| formula | symmetry | system | expt. | method | remark | result |
|---|---|---|---|---|---|---|
| W2CSi | P-6m2 | - | - | PBEsol | - | D(E) averaged from about 0.2 eV below to about 0.2 eV above EF 0.324 states/eV per atom; average Fermi velocity 4.887 10⁵ m/s; shear modulus (VRH average) 178.2 GPa; Young's modulus E in the Hill approximation 446.4 GPa; C11 463.2 GPa; C12 189.3 GPa |
| Na-Bi compound NaBi | - | (110)-cut slab, about 14 Å thick ({100} on the underlying cubic axes) | - | r2SCAN | - | D(E) averaged from about 0.2 eV below to about 0.2 eV above EF 0.430 states/eV per atom |
| CeCu2SiGe | I4mm | - | - | PBE+D3 | doubtful | D(E) averaged from about 0.2 eV below to about 0.2 eV above EF 1.060 states/eV per atom; degree of spin polarisation around EF 49.22 % |
| TiSi (titanium silicide) | - | (100)-cut slab, about 11 Å thick, with Ta for the outermost Ti | - | PBEsol | doubtful | D(E) averaged from about 0.2 eV below to about 0.2 eV above EF 0.630 states/eV per atom |
| NiMg | Pm-3m | (110) surface, 6.4 Å film | - | r2SCAN+rVV10 | - | D(E) averaged from about 0.2 eV below to about 0.2 eV above EF 0.495 states/eV per atom |
| Li-In compound Li5In4 | - | (0001)-cut slab, about 9 Å thick ({111} on the underlying cubic axes), with Cd for the outermost Li | - | PBEsol | doubtful | D(E) averaged from about 0.2 eV below to about 0.2 eV above EF 0.231 states/eV per atom |
| ordered Zr0.5Ti0.5Br | P3m1 | two-dimensional structure, 3 layers | - | PBE+D3(BJ) | - | D(E) averaged from about 0.2 eV below to about 0.2 eV above EF 0.602 states/eV per atom |
| ordered Ge2.5Si0.5C | P3m1 | - | - | PBEsol | - | D(E) averaged from about 0.2 eV below to about 0.2 eV above EF 0.133 states/eV per atom |
| SrCo2As2 (strontium cobalt arsenide) | I4/mmm | (101) face, 11.1 Å film | - | PBEsol | - | D(E) averaged from about 0.2 eV below to about 0.2 eV above EF 0.716 states/eV per atom; largest atomic spin magnetic moment 0.000 Bohr magnetons |
| tetragonal MoSi2(001) | - | 15.7 Å film | - | PBE | doubtful | D(E) averaged from about 0.2 eV below to about 0.2 eV above EF 0.264 states/eV per atom |
| NiAs2 | Fm-3m | (111) surface, 10.0 Å film | - | PBEsol | - | D(E) averaged from about 0.2 eV below to about 0.2 eV above EF 0.433 states/eV per atom |
| Si2CGe | R3m | - | - | PBEsol | - | D(E) averaged from about 0.2 eV below to about 0.2 eV above EF 0.228 states/eV per atom; average Fermi velocity 7.875 10⁵ m/s |
| RuCoSi2 | P21 | (100) surface, 9.1 Å film | - | PBEsol | - | D(E) averaged from about 0.2 eV below to about 0.2 eV above EF 0.484 states/eV per atom; largest atomic spin magnetic moment 0.000 Bohr magnetons |
| ordered Ta0.5Nb0.5C(11-20) | P-6m2 | 9.0 Å film | - | r2SCAN | - | D(E) averaged from about 0.2 eV below to about 0.2 eV above EF 0.482 states/eV per atom |
| Fe-Mn compound FeMn | P4/mmm | (101) face, 15.8 Å film | - | PBEsol | doubtful | D(E) averaged from about 0.2 eV below to about 0.2 eV above EF 1.390 states/eV per atom |
| Ta | Im-3m | (110) surface, 13.9 Å film | - | PBE | - | D(E) averaged from about 0.2 eV below to about 0.2 eV above EF 1.241 states/eV per atom |
| MoC (molybdenum carbide) | P63/mmc | (10-10) face, 5.0 Å film | - | PBEsol | - | D(E) averaged from about 0.2 eV below to about 0.2 eV above EF 0.777 states/eV per atom |
| ordered Zr0.5Ti0.5C | Pmmn | - | - | PBEsol | - | D(E) averaged from about 0.2 eV below to about 0.2 eV above EF 0.154 states/eV per atom |
| TiVO4 (titanium vanadium oxide) | I-4m2 | (100) face, 3.8 Å film | - | LDA | - | D(E) averaged from about 0.2 eV below to about 0.2 eV above EF 0.614 states/eV per atom; degree of spin polarisation around EF 68.82 %; largest atomic spin magnetic moment 0.508 Bohr magnetons |
| Hf4N3 (hafnium nitride) | I4/mmm | (100) face, 11.3 Å film | - | PBE | - | D(E) averaged from about 0.2 eV below to about 0.2 eV above EF 0.486 states/eV per atom |
| ordered Mg0.75Cd0.25 | - | (111)-cut slab, about 8 Å thick, with Hg for the outermost Cd | - | LDA | doubtful | D(E) averaged from about 0.2 eV below to about 0.2 eV above EF 0.572 states/eV per atom |
| ordered W0.75Mo0.25(010) | Cmmm | 4.5 Å film | - | WC | - | D(E) averaged from about 0.2 eV below to about 0.2 eV above EF 0.973 states/eV per atom |
| alpha-Fe | - | - | ordered moment = 2.18 μB (for Fe, spin moment, 3d plus 4s, neutron diffraction) | PBE | - | D(E) averaged from about 0.2 eV below to about 0.2 eV above EF 0.961 states/eV per atom; average Fermi velocity 3.975 10⁵ m/s; degree of spin polarisation around EF 47.77 %; largest atomic spin magnetic moment 2.195 Bohr magnetons |
| CoNiSi4 (cobalt nickel silicide) | P4/mmm | (101) face, 6.2 Å film | - | LDA | doubtful | D(E) averaged from about 0.2 eV below to about 0.2 eV above EF 0.220 states/eV per atom |
| Ir-Al compound IrAl3 | Pm-3m | (111) face, 6.7 Å film | - | revPBE | doubtful: the k-mesh, or the interpolation on it, may be too coarse | D(E) averaged from about 0.2 eV below to about 0.2 eV above EF 0.425 states/eV per atom |
| V2CN(110) | P4/mmm | 4.1 Å film | - | LDA | - | D(E) averaged from about 0.2 eV below to about 0.2 eV above EF 0.924 states/eV per atom |
| D022 TiAl3 | I4/mmm | - | - | PBEsol | - | D(E) averaged from about 0.2 eV below to about 0.2 eV above EF 0.436 states/eV per atom; average Fermi velocity 4.600 10⁵ m/s |
| VAsBr | P3m1 | two-dimensional structure, 1 layer | - | PBE+D2 | - | D(E) averaged from about 0.2 eV below to about 0.2 eV above EF 0.963 states/eV per atom; degree of spin polarisation around EF 88.37 %; largest atomic spin magnetic moment 0.858 Bohr magnetons |
| Fe-Pt-Ni compound Fe2PtNi | Pmmm | - | - | optB88-vdW | - | D(E) averaged from about 0.2 eV below to about 0.2 eV above EF 0.607 states/eV per atom; average Fermi velocity 4.123 10⁵ m/s; degree of spin polarisation around EF -44.56 %; largest atomic spin magnetic moment 2.731 Bohr magnetons |
| ordered NbW0.5Mo0.5(010) | Cmmm | 6.8 Å film | - | PBE | - | D(E) averaged from about 0.2 eV below to about 0.2 eV above EF 1.074 states/eV per atom |
| WC-type TaC | - | - | - | r2SCAN+SOC | - | D(E) averaged from about 0.2 eV below to about 0.2 eV above EF 0.742 states/eV per atom; average Fermi velocity 3.920 10⁵ m/s |
| VTaC2 | P4/mmm | - | - | PBEsol | - | D(E) averaged from about 0.2 eV below to about 0.2 eV above EF 0.510 states/eV per atom; average Fermi velocity 5.127 10⁵ m/s |